Calculated properties

Crystal	Symmetry	System	Method	Remark	Result
WO₃	P2₁/c, No. 14	Pᵢ, chemical potentials referenced to the elemental phases	rev-vdW-DF2 with HSE06 band edges	a lower state may be missing; an unsure finite-size correction; not checked against measurements	defect formation energy with EF halfway between the VBM and CBM -5.43 eV; lowest-formation-energy charge state at midgap 5 e
C vacancy near the interface of SiO2 on 4H-SiC(11-20)	-	on the 4H-SiC side, 6.8 Å from interface 2, site with 4 Si nearest neighbors	HISS	one site in one model; the same calculation in HSE06 missed its lab check	defect level (+2/+1) above EV of 4H-SiC 1.92 eV; defect level (+1/0) above EV of 4H-SiC 1.99 eV; defect level (0/-2) above EV of 4H-SiC 3.15 eV
gaseous Sb(CF3)2	-	name: bis(trifluoromethyl)antimony	ωB97M-V//ωB97X-D3(BJ)	-	ΔE_relax (cation, neutral geometry → rearranged cation geometry) -0.85 eV; negative-ion energy change on relaxing from the neutral's geometry -0.15 eV
zinc blende GaP	F-43m, No. 216	V_P, charge +2, spin 1/2, about C3v symmetry, nucleus: Ga with 3 P at 2.31 Å, with the most spin, mean of 3 alike	PBEsol on HSE06 geometries	this charge is never the stable one	spin-up minus spin-down electron count in the atom's Voronoi cell 0.164 electrons
the aqueous conversion of [WO(HO2)(O2)2(H2O)]⁻ (distorted pentagonal bipyramidal, singlet, ligand bound by 5 O, protonated at O) to [WO(H2O2)(O2)2(OH)]⁻ (pentagonal bipyramidal, singlet, ligand bound by 4 O and 1 OH, protonated at O and coordinated O)	-	balanced by liquid water; ligand, in any protonation state: peroxide	r2SCAN-D4/SMD//B3LYP-D4 with no outer waters	not checked against measurements; a structure keeps a stray imaginary mode	standard-state Gibbs free energy change (25 °C) 5.5 kJ/mol
O-deficient, Sr-doped monoclinic ZrO₂ (P21/c), 6.25% of cation sites holding Sr and 3.12% of O sites empty for charge neutrality	-	Zr₃₀Sr₂O₆₂ SQS supercell, one configuration, matched to the polar phase's (001) plane at -2% biaxial strain, own lowest-energy orientation	HSE06 on r2SCAN+rVV10 geometries	not checked against measurements	calculated electronic band gap (counting any defect levels) 5.00 eV
InGaZnO₄ in the amorphous state	-	O atom (bonded to 2 In and 1 Ga; 2.99 Å from the defect) at interstitial H (charge -1; as a hydroxyl; nearest metals Ga at 2.2 Å, Ga at 2.5 Å, Ga at 2.7 Å, Zn at 2.8 Å and In at 3.0 Å)	r2SCAN	such values missed their lab check; a learned potential made the glass; metals trap two of the electrons, and in HSE06 such forms are almost never as stable as charge +1; includes a lasting rearrangement of the glass	¹⁷O C_Q 5.60 MHz; ηQ 0.30
polar dissociation of an isolated Zn(O₂CH)₂ molecule to Zn(O₂CH)⁺ and O₂CH⁻ by electron impact	-	-	B2GP-PLYP-D3(BJ)//ωB97X-D3(BJ)	not checked against measurements	0 K thermochemical limit for the reaction 9.29 eV
chlorine adatom on the (111) surface of rhodium	-	-	rev-vdW-DF2	this method missed its lab check	energy of adsorption (negative = exothermic) -3.60 eV; formation energy with HCl(g) and H₂(g) as reference states -1.33 eV
tetragonal (P42/nmc) ZrO₂ co-doped with 12.5 at.% Lu and 12.5 at.% Ta (cation basis)	-	zero pressure, one Zr₂₄Lu₄Ta₄O₆₄ SQS	HSE06 on r2SCAN+rVV10 geometries	not checked against measurements	highest occupied electronic level measured from that of the polar Pca2_1 structure, with energies lined up at the anions -0.10 eV; conduction-band offset relative to the polar Pca21 phase (anion-aligned) 0.07 eV
a-SiO₂ (4.1 OH/nm²)	-	band of the rock of CH3 bonded to Si (mixed with the antisymmetric Si-C stretch of CH3 bonded to Si; the 2nd highest in wavenumber of 3 such; 2 modes per cell) at the reacting site after the step O-H* + SiMe3Cl → O-SiMe3* + HCl, in-plane cell area of 1.5 nm²	rev-vdW-DF2	not checked against measurements; one small patch, and a learned potential made the glass; the product may have lower forms	IR intensity per cell with the field normal to the surface 5.8 km/mol
BaCuN	C2/c	r2SCAN structure, axes b < c < a	r2SCAN	its Fermi surface is small, so slight doping could change this greatly; it has a gap, or nearly one, in some functional, so may be no metal	resistivity-mean free path product ρλ in the constant-λ approximation (from the orientationally averaged conductivity) 1170 ×10⁻¹⁶ Ω m²